Formula & System & Method & Remark & Result \\
\hline
hydroxylated α-cristobalite SiO$_2$(101) (single silanols, 4.9 OH/nm²) & C atom (in C4H10AlO4; bonded to H, O and 2 C) of the adsorbed product of the step O-AlMe(OiPr)* + O3 → O-Al(OiPr)(CH2-OOOH)* (earlier: AlMe2(OiPr) monomer binds at O-H and loses Me as CH4), adsorbed at a surface density of 0.61 × 10¹⁴ per cm² & r2SCAN ΔSCF on r2SCAN+rVV10 geometries & its lab check passed, but had no case like this; the product may have lower forms & C 1s binding energy (referenced to the vacuum level of the adsorbate-free surface, calibrated to one measured line) 291.89 eV \\
adsorbate-free Ru(0001) & C atom (in C4H11OSi; bonded to 3 H and C) of reacted SiMe3(OEt) (split into C4H11OSi (on Ru) and CH3 (on Ru)), adsorbed at a surface density of 0.99 × 10¹⁴ per cm² & RPBE ΔSCF on r2SCAN+rVV10 geometries & its lab check passed, but had no case like this; other products may be lower; the hole is probably overscreened in this small cell; a charge-transfer final state, so the main line may lie higher & C 1s core-electron binding energy (CEBE) from E$_F$ on a scale anchored to one measured line 284.91 eV \\
Mo(110) with one threefold-site O atom per two top-layer Mo atoms (2×1 periodicity) & C atom (in C9H17N2Zr; bonded to H, 2 C and Zr; one of 5 alike) of reacted ZrCp(NMe2)3 (split into C9H17N2Zr (on Mo and O) and C2H6N (on Mo)), adsorbed at a surface density of 0.89 × 10¹⁴ per cm² & RPBE ΔSCF on r2SCAN+rVV10 geometries & its lab check passed, but had no case like this; other products may be lower & C 1s core-electron binding energy (CEBE) from E$_F$ on a scale anchored to one measured line 284.87 eV \\